First-principles data

| crystal | system | theory | electron affinity (EA) [eV] |
|---|---|---|---|
| GaS | 2D form | HSE06@PBE | 3.50 |